Relaxed structures from a DFT study of Cu on Ga's site next to Ga on As's site in GaAs (F-43m)

They can include metastable forms and reference structures, such as a clean host or a free molecule. Learned potentials proposed many of the starting structures, and made any amorphous part.

A periodic cell (As127CuGa128, charge -1, net moment 1 μB), relaxed in DD-r2SCAN (8.6% exact exchange):
256
Lattice="-11.3151 11.3151 11.3151 11.3151 -11.3151 11.3151 11.3151 11.3151 -11.3151" pbc="T T T"
Ga 11.365 8.542 -8.542
Ga 8.545 11.37 -8.537
As 7.077 7.076 -7.075
As 12.728 7.088 -7.088
As 9.916 9.915 -7.103
As 7.089 12.729 -7.085
Ga 5.659 5.658 -5.658
Ga 11.316 5.67 -5.67
Ga 8.502 8.501 -5.682
Ga 5.67 11.318 -5.669
Ga 5.656 16.969 -5.656
As 9.894 7.073 -4.251
As 7.077 9.897 -4.252
As 7.045 4.231 -4.23
As 12.727 4.249 -4.249
As 4.236 7.058 -4.236
As 12.727 9.9 -4.247
As 4.249 12.728 -4.249
As 7.07 15.557 -4.237
Ga 5.61 2.813 -2.812
Ga 11.313 2.832 -2.831
Ga 16.986 2.819 -2.819
Ga 2.828 5.634 -2.808
Ga 8.474 5.654 -2.836
Ga 14.146 5.653 -2.828
Ga 5.658 8.481 -2.835
Ga 11.313 8.484 -2.835
Ga 2.832 11.316 -2.832
Ga 8.487 11.314 -2.834
Ga 5.654 14.145 -2.826
Ga 2.822 16.98 -2.824
As 7.058 1.412 -1.412
As 12.728 1.415 -1.415
As 18.409 1.414 -1.413
As 4.193 4.201 -1.37
As 9.894 4.243 -1.419
As 15.562 4.24 -1.415
As 1.414 7.069 -1.41
As 7.06 7.062 -1.414
As 12.728 7.07 -1.417
As 4.244 9.899 -1.419
As 9.898 9.897 -1.417
As 1.416 12.73 -1.414
As 7.073 12.728 -1.416
As 4.241 15.559 -1.413
Ga 1.392 1.322 -1.321
Ga 5.625 0.004 -0.003
Ga 11.314 -0.002 0.002
Ga 16.994 0.003 -0.002
Ga 8.476 2.826 -0.004
Ga 14.149 2.821 -0.003
Ga 5.635 5.639 -0.003
Ga 0.003 5.66 0.019
Ga 11.312 5.653 -0.006
Ga 2.829 8.486 0
Ga 8.48 8.48 -0.005
Ga 14.139 8.487 -0.001
Ga -0.001 11.318 0.003
Ga 5.656 11.315 -0.003
Ga 11.314 11.313 -0.002
Ga 2.826 14.149 0.003
Ga 0.006 16.989 -0.004
Cu 22.481 -0.136 0.137
Ga 2.713 2.807 0.084
As 1.446 -1.343 1.343
As 7.058 -1.411 1.411
As 12.732 -1.417 1.418
As 18.428 -1.399 1.399
As 4.247 1.428 1.44
As 9.895 1.411 1.41
As 15.566 1.411 1.413
As -1.336 1.454 1.359
As 7.068 4.242 1.414
As 12.727 4.231 1.402
As -1.42 7.079 1.422
As 4.243 7.077 1.418
As 9.898 7.068 1.408
As 1.413 9.902 1.414
As 7.071 9.901 1.41
As -1.417 12.732 1.418
As 4.24 12.729 1.412
As 1.412 15.563 1.416
As -1.399 18.418 1.4
As 4.252 18.376 1.417
As 1.407 4.301 1.489
Ga 5.655 -2.831 2.832
Ga 11.317 -2.834 2.834
Ga 17.002 -2.812 2.812
Ga 2.835 -0.015 2.823
Ga 8.479 -0.003 2.826
Ga 14.151 -0.001 2.828
Ga 5.663 2.828 2.839
Ga 11.313 2.82 2.822
Ga 16.976 2.83 2.832
Ga -0.029 2.85 2.842
Ga 14.143 5.641 2.813
Ga -2.834 5.661 2.838
Ga 8.483 5.654 2.824
Ga -0.003 8.491 2.835
Ga 5.657 8.488 2.826
Ga 11.312 8.481 2.824
Ga -2.835 11.32 2.836
Ga 2.824 11.317 2.828
Ga 8.487 11.311 2.825
Ga 5.655 14.143 2.827
Ga -0.003 14.15 2.831
Ga -2.813 16.997 2.814
Ga 2.831 16.976 2.831
Ga 2.831 5.695 2.865
As 7.075 -4.246 4.246
As 9.901 -1.415 4.242
As 15.569 -1.418 4.238
As 1.415 1.42 4.231
As 12.732 1.412 4.241
As 4.244 4.247 4.25
As 9.897 4.232 4.233
As 15.557 4.24 4.242
As 12.725 7.044 4.217
As -4.248 7.077 4.248
As 7.067 7.068 4.238
As -1.417 9.907 4.247
As 4.238 9.902 4.24
As 9.895 9.893 4.237
As 1.413 12.733 4.245
As 7.066 12.725 4.237
As -1.421 15.566 4.242
As 4.244 15.556 4.246
As 12.732 -4.252 4.253
As 4.252 -1.416 4.255
As 7.078 1.411 4.253
As -1.423 4.263 4.269
As 1.41 7.098 4.271
As -4.255 12.729 4.253
Ga 0.006 0.005 5.642
Ga 11.311 5.643 5.645
Ga 14.146 8.45 5.621
Ga 8.481 14.143 5.648
Ga 5.66 -5.66 5.661
Ga 11.319 -5.674 5.675
Ga 2.831 -2.831 5.655
Ga 8.49 -2.83 5.658
Ga 14.153 -2.833 5.658
Ga 5.662 -0.004 5.663
Ga 11.317 -0.001 5.657
Ga -2.833 2.832 5.661
Ga 2.822 2.824 5.65
Ga 8.49 2.825 5.662
Ga 14.143 2.829 5.658
Ga -0.004 5.67 5.672
Ga 5.656 5.656 5.661
Ga -2.832 8.492 5.661
Ga 2.828 8.502 5.674
Ga 8.481 8.478 5.655
Ga -0.003 11.321 5.662
Ga 5.652 11.312 5.654
Ga 11.318 11.297 5.656
Ga 2.831 14.143 5.662
Ga -2.841 14.151 5.661
As 12.722 9.827 7.014
As 7.077 -7.075 7.075
As 12.717 -7.109 7.109
As 4.244 -4.245 7.074
As 9.905 -4.244 7.075
As 7.078 -1.416 7.078
As 12.734 -1.416 7.069
As -1.413 1.412 7.068
As 4.241 1.414 7.071
As 9.906 1.413 7.076
As 1.415 4.244 7.073
As 7.07 4.238 7.074
As 12.73 4.242 7.072
As 9.892 7.046 7.052
As -1.418 7.082 7.084
As 4.242 7.074 7.076
As 15.559 7.066 7.068
As -4.247 9.901 7.073
As 1.412 9.913 7.084
As 7.06 9.895 7.059
As -1.421 12.735 7.073
As 4.247 12.731 7.075
As 9.879 12.709 7.056
Ga 11.245 -8.513 8.513
Ga 8.481 -5.647 8.488
Ga 5.655 -2.826 8.487
Ga 11.322 -2.83 8.49
Ga 2.826 -0.002 8.482
Ga 8.49 0.001 8.491
Ga 0.001 2.825 8.482
Ga 5.654 2.826 8.486
Ga 11.316 2.833 8.49
Ga -2.825 5.654 8.49
Ga 2.828 5.657 8.487
Ga 8.482 5.655 8.483
Ga -5.652 8.476 8.487
Ga -0.002 8.493 8.495
Ga 5.661 8.484 8.486
Ga 11.287 8.474 8.465
Ga -2.839 11.32 8.489
Ga 2.834 11.318 8.494
Ga 8.491 11.28 8.485
As 9.879 -7.055 9.922
As 7.066 -4.236 9.905
As 4.24 -1.412 9.902
As 9.904 -1.414 9.902
As 1.416 1.414 9.901
As 7.073 1.417 9.902
As -1.409 4.239 9.902
As 4.249 4.249 9.903
As 9.902 4.248 9.904
As -4.237 7.062 9.904
As 1.416 7.075 9.904
As 7.089 7.085 9.901
As 12.73 7.085 9.896
As -7.068 9.875 9.888
As -1.42 9.905 9.905
As 4.251 9.903 9.905
As 9.979 9.957 9.861
Ga 5.652 -5.653 11.318
Ga 8.487 -2.825 11.319
Ga 5.656 0.004 11.316
Ga -2.825 2.825 11.315
Ga 2.832 2.832 11.314
Ga 8.487 2.835 11.317
Ga -5.653 5.652 11.319
Ga 0.002 5.659 11.316
Ga 5.67 5.67 11.312
Ga -8.48 8.493 11.331
Ga -2.836 8.489 11.319
Ga 2.836 8.487 11.317
Ga 8.545 8.537 11.26
Ga 8.491 -8.484 11.35
As 7.06 -7.059 12.735
As 4.238 -4.24 12.728
As 1.413 -1.414 12.729
As 7.071 -1.41 12.729
As -1.411 1.413 12.73
As 4.244 1.419 12.731
As -4.237 4.237 12.731
As 1.419 4.246 12.731
As 7.077 4.252 12.733
As -1.414 7.074 12.73
As 4.254 7.078 12.733
Ga 5.657 -2.826 14.142
Ga 2.829 0.001 14.145
Ga 0.007 2.826 14.145
Ga 5.658 2.836 14.149
Ga -2.826 5.657 14.145
Ga 2.838 5.657 14.149
As 4.243 -1.417 15.554
As 1.414 1.41 15.561
As -1.41 4.241 15.559
As 4.236 4.236 15.572
Ga 5.635 0.003 16.991
Ga 2.828 2.808 16.997
As 4.193 1.37 18.429
Ga 2.713 -0.084 19.823

A periodic cell (As127CuGa128, charge -2), relaxed in DD-r2SCAN (8.6% exact exchange):
256
Lattice="-11.3151 11.3151 11.3151 11.3151 -11.3151 11.3151 11.3151 11.3151 -11.3151" pbc="T T T"
Ga 11.314 8.487 -8.486
As 12.728 7.071 -7.07
As 9.896 9.896 -7.074
As 7.09 12.749 -7.075
Ga 11.313 5.654 -5.654
Ga 8.475 8.48 -5.66
Ga 5.677 11.334 -5.665
Ga 11.312 11.309 -5.664
As 7.05 4.253 -4.253
As 12.727 9.89 -4.252
As 9.898 12.721 -4.252
As 12.727 4.238 -4.238
As 18.386 4.241 -4.241
As 9.894 7.066 -4.242
As 7.069 9.9 -4.243
As 4.244 12.729 -4.24
Ga 5.634 8.473 -2.851
Ga 5.658 2.827 -2.827
Ga 11.319 2.816 -2.816
Ga 16.973 2.833 -2.832
Ga 8.476 5.647 -2.829
Ga 14.146 5.659 -2.832
Ga 11.311 8.481 -2.83
Ga 2.819 11.334 -2.807
Ga 8.482 11.308 -2.832
Ga 5.652 14.142 -2.832
As 7.076 1.409 -1.408
As 12.729 1.401 -1.4
As 18.392 1.419 -1.418
As 9.895 4.232 -1.409
As 15.556 4.247 -1.415
As 4.232 4.253 -1.435
As 7.063 7.071 -1.421
As 12.727 7.069 -1.413
As 4.242 9.9 -1.416
As 9.899 9.896 -1.414
As 1.41 12.749 -1.395
As 7.067 12.723 -1.418
As 4.239 15.559 -1.415
As 1.416 18.389 -1.413
Ga 0.006 0.005 -0.004
Ga 5.688 -0.02 0.02
Ga 16.974 0.006 -0.006
Ga 2.838 2.829 -0.009
Ga 8.505 2.797 0.02
Ga 14.148 2.826 -0.003
Ga 5.656 5.647 -0.009
Ga 11.313 5.649 0.001
Ga 16.962 5.661 0.011
Ga 2.825 8.48 -0.01
Ga 8.48 8.479 -0.004
Ga 14.136 8.488 0.006
Ga 5.653 11.308 -0.003
Ga 11.309 11.316 0
Ga 8.479 14.141 -0.006
Ga 2.824 14.154 0.011
Ga -0.003 16.98 0.006
Ga 5.659 16.968 -0.003
Ga 11.381 -0.06 0.06
As 1.417 -1.414 1.414
As 7.111 -1.432 1.432
As 18.384 -1.413 1.413
As -1.411 1.415 1.414
As 4.253 1.41 1.41
As 9.917 1.374 1.432
As 15.573 1.432 1.41
As 1.419 4.242 1.409
As 7.075 4.232 1.41
As 12.726 4.235 1.417
As -1.411 7.074 1.411
As 4.243 7.066 1.409
As 9.899 7.069 1.414
As 15.548 7.074 1.425
As 1.411 9.896 1.411
As 7.07 9.896 1.414
As -1.416 12.73 1.419
As 4.233 12.721 1.414
As 7.054 15.542 1.41
As 1.412 15.567 1.425
As -1.419 18.389 1.419
As 12.768 -1.484 1.485
Cu 11.152 -2.667 2.668
Ga 5.681 -2.835 2.836
Ga 16.948 -2.824 2.824
Ga 2.837 -0.001 2.828
Ga 14.159 -0.008 2.803
Ga 19.799 0 2.824
Ga 0.004 2.831 2.826
Ga 5.669 2.816 2.834
Ga 11.32 2.804 2.836
Ga 16.981 2.837 2.823
Ga 8.486 5.649 2.828
Ga -2.824 5.665 2.828
Ga 2.831 5.654 2.828
Ga 14.137 5.651 2.831
Ga -0.002 8.487 2.829
Ga 5.655 8.481 2.826
Ga 11.314 8.486 2.829
Ga -2.835 11.32 2.836
Ga 2.821 11.309 2.828
Ga 8.485 11.316 2.824
Ga -0.004 14.146 2.834
Ga 5.648 14.134 2.823
Ga 2.834 16.978 2.831
Ga 8.545 -0.06 2.896
As 7.093 -4.246 4.246
Ga 12.719 -4.234 4.235
As 18.372 -4.241 4.241
As 4.25 -1.416 4.241
As 15.589 -1.368 4.249
As 1.416 1.413 4.242
As 7.085 1.4 4.244
As 12.731 1.392 4.246
As 4.247 4.238 4.242
As 9.901 4.235 4.241
As 15.555 4.239 4.244
As -1.405 4.252 4.242
As -4.243 7.074 4.247
As 1.415 7.071 4.243
As 7.072 7.069 4.242
As 12.73 7.072 4.245
As -1.416 9.902 4.247
As 4.233 9.89 4.242
As 9.904 9.905 4.241
As 1.411 12.728 4.247
As 7.051 12.71 4.24
As -1.421 15.557 4.249
As 4.246 15.56 4.244
As 9.97 -1.485 4.283
Ga 11.241 -5.57 5.57
Ga 16.925 -5.645 5.645
Ga 14.055 -2.757 5.57
Ga 8.466 14.123 5.65
Ga 5.673 -5.65 5.651
Ga 2.834 -2.831 5.652
Ga 8.493 -2.803 5.675
Ga 5.659 0.003 5.663
Ga 11.288 -0.007 5.675
Ga -2.819 2.839 5.654
Ga 2.826 2.832 5.661
Ga 8.482 2.826 5.663
Ga 14.135 2.812 5.651
Ga 0.001 5.663 5.664
Ga 5.653 5.659 5.661
Ga 11.316 5.651 5.653
Ga 16.968 5.655 5.656
Ga -2.829 8.487 5.667
Ga 2.822 8.484 5.664
Ga 8.491 8.488 5.651
Ga -5.659 11.325 5.669
Ga -0.002 11.314 5.667
Ga 5.646 11.304 5.654
Ga -2.839 14.144 5.668
Ga 2.831 14.147 5.656
As 12.681 -7.026 7.026
As 15.511 -4.196 7.026
As 4.246 -4.244 7.07
As 9.853 -4.249 7.105
As 7.054 -1.409 7.088
As 12.734 -1.368 7.104
As 4.239 1.415 7.072
As 9.894 1.432 7.088
As -4.245 4.244 7.069
As 1.414 4.245 7.076
As 7.07 4.247 7.072
As 12.729 4.239 7.07
As -7.068 7.073 7.077
As -1.414 7.075 7.08
As 4.24 7.071 7.076
As 9.91 7.074 7.063
As -4.24 9.905 7.083
As 1.411 9.899 7.08
As 7.079 9.902 7.063
As -1.42 12.725 7.083
As 4.241 12.73 7.069
Ga 14.13 -5.645 8.44
Ga 11.327 -8.464 8.464
Ga 8.466 -5.649 8.508
Ga 5.648 -2.823 8.496
Ga 11.309 -2.824 8.463
Ga 2.824 -0.011 8.477
Ga 8.479 0.006 8.49
Ga -0.007 2.819 8.478
Ga 5.653 2.833 8.488
Ga 11.308 2.837 8.496
Ga -2.833 5.652 8.489
Ga 2.82 5.665 8.503
Ga 8.496 5.662 8.477
Ga 14.141 5.655 8.484
Ga -5.646 8.481 8.499
Ga 0.005 8.48 8.511
Ga 5.666 8.492 8.478
Ga 11.319 8.489 8.485
Ga -8.477 11.324 8.487
Ga -2.81 11.295 8.518
Ga 2.833 11.318 8.489
Ga 8.492 11.318 8.483
As 12.729 -9.893 9.894
As 9.901 -7.072 9.899
As 7.051 -4.24 9.921
As 12.726 -4.241 9.888
As 4.233 -1.413 9.909
As 9.898 -1.413 9.899
As 1.41 1.395 9.881
As 7.067 1.419 9.907
As -1.421 4.227 9.884
As 4.244 4.241 9.901
As 9.898 4.252 9.909
As -4.23 7.072 9.915
As 1.416 7.069 9.923
As 7.09 7.076 9.881
As -7.062 9.905 9.906
As -1.398 9.883 9.942
As 4.258 9.906 9.884
As 9.904 9.901 9.901
Ga 8.492 -8.483 11.312
Ga 11.32 -5.655 11.305
Ga 8.485 -2.824 11.314
Ga 5.653 0.003 11.323
Ga 11.309 0.001 11.314
Ga 2.819 2.808 11.297
Ga 8.482 2.832 11.323
Ga -0.027 5.641 11.323
Ga 5.677 5.666 11.297
Ga -8.479 8.487 11.316
Ga 2.844 8.513 11.323
Ga 8.484 8.491 11.315
Ga -2.77 8.419 11.375
As 7.079 -7.063 12.729
As 1.411 -1.411 12.734
As 7.07 -1.414 12.734
As -1.417 1.416 12.728
As 4.242 1.416 12.731
As 1.419 4.211 12.683
As 7.069 4.243 12.731
As -7.065 7.074 12.732
As 4.274 7.066 12.683
As -1.345 7.032 12.8
Ga 5.655 -2.826 14.15
Ga -0.006 2.852 14.14
Ga -2.822 5.641 14.118
Ga 2.739 5.746 14.072
Ga 2.825 0.011 14.15
Ga 5.634 2.851 14.157
Ga 8.474 5.66 14.15
As 4.195 4.29 15.512
As 4.243 -1.409 15.564
As 1.411 1.428 15.556
As 7.063 1.422 15.56
As -1.462 4.211 15.565
Ga 2.831 -2.828 16.976
Ga 0.005 0.011 16.97
Ga 2.815 2.876 16.96
As 1.419 -1.409 18.388
As -1.415 1.416 18.387
As 4.232 1.436 18.377

A periodic cell (As127CuGa128), relaxed in r2SCAN:
256
Lattice="-11.3357 11.3357 11.3357 11.3357 -11.3357 11.3357 11.3357 11.3357 -11.3357" pbc="T T T"
Ga 11.362 8.552 -8.552
Ga 8.554 11.378 -8.539
As 7.088 7.086 -7.085
As 12.75 7.103 -7.103
As 9.93 9.93 -7.104
As 7.101 12.752 -7.094
Ga 5.668 5.666 -5.666
Ga 11.331 5.679 -5.679
Ga 8.512 8.509 -5.683
Ga 14.167 8.501 -5.67
Ga 5.68 11.335 -5.676
Ga 8.498 14.171 -5.66
Ga 5.669 16.995 -5.668
As 12.749 4.257 -4.257
As 9.91 7.082 -4.254
As 7.089 9.915 -4.256
As 12.749 9.914 -4.25
As 4.257 12.75 -4.256
As 9.92 12.749 -4.25
As 7.056 4.236 -4.236
As 4.247 7.075 -4.244
As 15.587 7.081 -4.248
As 7.081 15.584 -4.242
Ga 5.621 2.816 -2.815
Ga 11.331 2.836 -2.836
Ga 17.013 2.82 -2.82
Ga 2.841 5.658 -2.807
Ga 8.487 5.66 -2.836
Ga 14.169 5.662 -2.832
Ga 5.669 8.498 -2.836
Ga 11.332 8.496 -2.836
Ga 2.837 11.337 -2.835
Ga 8.502 11.333 -2.836
Ga 5.664 14.167 -2.83
As 7.07 1.414 -1.414
As 12.75 1.416 -1.416
As 18.442 1.411 -1.411
As 4.199 4.21 -1.373
As 9.911 4.248 -1.419
As 15.59 4.245 -1.417
As 1.418 7.088 -1.41
As 7.07 7.073 -1.415
As 12.751 7.08 -1.418
As 4.252 9.918 -1.419
As 9.914 9.912 -1.418
As 1.419 12.752 -1.414
As 7.085 12.75 -1.417
As 4.248 15.584 -1.414
Ga 1.383 1.247 -1.247
Ga 5.634 0.007 -0.007
Ga 11.333 -0.003 0.003
Ga 17.02 -0.003 0.003
Ga 8.492 2.83 -0.002
Ga 14.173 2.824 -0.002
Ga 19.843 2.822 0.039
Ga 0.011 5.685 0.03
Ga 5.645 5.652 0.005
Ga 11.333 5.66 -0.004
Ga 17.001 5.665 0.002
Ga 2.836 8.507 0.005
Ga 8.495 8.493 -0.002
Ga 14.167 8.497 -0.002
Ga -0.001 11.339 0.005
Ga 5.668 11.335 -0.001
Ga 11.334 11.331 -0.003
Ga 2.833 14.172 0.006
Ga 0.005 17.011 -0.002
Ga 5.666 17.001 0.001
Cu 22.514 -0.125 0.125
Ga 2.7 2.843 0.08
As 1.435 -1.343 1.344
As 7.067 -1.413 1.413
As 12.755 -1.422 1.422
As 18.46 -1.406 1.406
As -1.332 1.449 1.38
As 4.24 1.433 1.429
As 9.912 1.411 1.414
As 15.594 1.412 1.416
As 7.08 4.248 1.417
As 12.75 4.236 1.405
As -1.425 7.096 1.429
As 4.251 7.092 1.424
As 9.915 7.078 1.411
As 15.585 7.083 1.415
As 1.416 9.921 1.421
As 7.084 9.918 1.414
As 12.751 9.915 1.414
As -1.421 12.754 1.424
As 4.253 12.75 1.421
As 1.414 15.586 1.421
As -1.405 18.44 1.406
As 4.251 18.415 1.418
As 1.407 4.318 1.505
Ga 5.66 -2.833 2.834
Ga 11.334 -2.84 2.84
Ga 17.03 -2.822 2.822
Ga 2.831 -0.001 2.827
Ga 8.492 -0.002 2.83
Ga 14.176 -0.003 2.835
Ga 5.666 2.841 2.842
Ga 11.334 2.823 2.828
Ga 17.008 2.83 2.837
Ga 14.17 5.646 2.816
Ga -2.838 5.671 2.846
Ga 8.499 5.664 2.831
Ga -0.001 8.51 2.844
Ga 5.67 8.506 2.836
Ga 11.335 8.491 2.826
Ga -2.841 11.338 2.843
Ga 2.832 11.338 2.838
Ga 8.504 11.331 2.828
Ga -0.004 14.172 2.84
Ga 5.669 14.172 2.837
Ga -2.824 17.019 2.827
Ga 2.832 17.006 2.835
Ga -0.027 2.861 2.862
Ga 2.842 5.715 2.882
As 15.597 -1.421 4.247
As 1.415 1.424 4.248
As 12.754 1.413 4.248
As 9.914 4.236 4.24
As 15.586 4.245 4.249
As 7.08 7.079 4.247
As 12.748 7.051 4.221
As 9.911 9.906 4.24
As 7.085 -4.253 4.253
As 12.759 -4.262 4.262
As 4.251 -1.418 4.256
As 9.917 -1.418 4.25
As 7.083 1.413 4.256
As -1.428 4.273 4.284
As 4.251 4.256 4.263
As -4.256 7.088 4.257
As 1.412 7.114 4.285
As -1.421 9.925 4.258
As 4.249 9.921 4.253
As 7.088 12.745 4.253
As -4.265 12.75 4.263
As 1.415 12.754 4.256
As -1.426 15.59 4.254
As 4.251 15.584 4.255
Ga 14.178 8.454 5.621
Ga 5.668 -5.669 5.67
Ga 11.332 -5.678 5.679
Ga 8.501 -2.833 5.667
Ga 14.178 -2.836 5.67
Ga 0.005 0.003 5.66
Ga 5.666 -0.001 5.671
Ga 11.337 0 5.667
Ga 2.828 2.832 5.669
Ga 8.501 2.831 5.67
Ga 14.17 2.83 5.668
Ga 11.332 5.648 5.654
Ga -0.003 5.682 5.688
Ga 5.669 5.668 5.676
Ga -2.837 8.505 5.672
Ga 2.835 8.52 5.69
Ga 8.498 8.49 5.665
Ga -0.003 11.34 5.675
Ga 5.665 11.333 5.671
Ga 11.347 11.306 5.651
Ga -2.849 14.172 5.675
Ga 2.834 14.168 5.674
As 12.742 9.831 7.018
As 7.091 -7.093 7.093
As 12.763 -7.117 7.117
As 9.926 -4.251 7.091
As 7.088 -1.419 7.089
As 12.756 -1.417 7.082
As 4.248 1.414 7.088
As 9.921 1.414 7.087
As 7.081 4.243 7.088
As 12.753 4.245 7.083
As 1.417 4.253 7.091
As -1.422 7.095 7.1
As 4.251 7.087 7.091
As 9.908 7.052 7.063
As 15.586 7.073 7.08
As -4.256 9.919 7.087
As 1.414 9.931 7.1
As 7.079 9.911 7.077
As 9.916 12.712 7.082
As -1.425 12.755 7.088
As 4.254 12.753 7.091
Ga 11.255 -8.482 8.482
Ga 8.502 -5.662 8.496
Ga 5.669 -2.837 8.5
Ga 11.344 -2.829 8.507
Ga 2.833 -0.006 8.5
Ga 8.503 0.002 8.505
Ga 0 2.831 8.5
Ga 5.664 2.83 8.504
Ga 11.336 2.835 8.505
Ga -2.834 5.666 8.505
Ga 2.834 5.668 8.506
Ga 8.498 5.66 8.501
Ga 14.164 5.667 8.504
Ga -5.67 8.494 8.495
Ga -0.002 8.508 8.513
Ga 5.672 8.498 8.506
Ga 11.309 8.474 8.475
Ga -2.844 11.338 8.506
Ga 2.838 11.337 8.512
Ga 8.507 11.297 8.514
As 7.088 -4.253 9.927
As 4.253 -1.421 9.921
As 9.921 -1.415 9.921
As 1.419 1.414 9.92
As 7.085 1.418 9.921
As -1.415 4.249 9.921
As 4.257 4.256 9.922
As 9.92 4.251 9.923
As -4.253 7.08 9.923
As 1.419 7.087 9.923
As 7.101 7.094 9.919
As 12.751 7.088 9.911
As -7.095 9.907 9.903
As -1.424 9.922 9.924
As 4.258 9.919 9.924
As 10.003 9.956 9.887
As 9.916 -7.082 9.959
Ga 8.504 -2.828 11.341
Ga 5.668 0.001 11.336
Ga -2.833 2.831 11.334
Ga 2.838 2.836 11.335
Ga 8.502 2.836 11.339
Ga 0.001 5.669 11.336
Ga 5.68 5.677 11.336
Ga -8.505 8.509 11.337
Ga -2.844 8.506 11.338
Ga 2.84 8.501 11.339
Ga 8.554 8.539 11.293
As 7.079 -7.077 12.76
As 7.084 -1.414 12.753
As -1.415 1.415 12.751
As 4.252 1.419 12.753
As -4.248 4.247 12.755
As 1.421 4.254 12.753
As 7.089 4.256 12.757
As -1.419 7.086 12.754
As 4.262 7.089 12.757
Ga 5.67 -2.835 14.165
Ga 2.836 -0.004 14.165
Ga 0.008 2.828 14.165
Ga 5.669 2.836 14.174
Ga -2.835 5.669 14.169
Ga 2.843 5.666 14.172
As 4.251 -1.424 15.579
As 1.418 1.41 15.584
As -1.409 4.245 15.587
As 4.247 4.244 15.597
Ga 5.645 -0.005 17.019
Ga -2.834 2.84 16.998
Ga 2.841 2.807 17.013
As 4.199 1.373 18.462
Ga 2.7 -0.079 19.829
